Simulation summary

According to LDA, PbCd₂ZnSe₄ (P1, No. 1) (P1 ordering, 58% unlike pairs) (remark: doubtful: it includes the strain energy of another functional's geometry) has an E_rel (reference: Cm ordering, 46% unlike pairs) of -20.01 meV atom⁻¹.
At the r2SCAN level, SrMg₃PbN₄ (P1̄, No. 2) (P1 ordering, 27% unlike pairs) (remark: doubtful: a label or description may not fit the structure that was computed) shows an E_rel (reference: Cm ordering, 46% unlike pairs) of -8.394 meV atom⁻¹.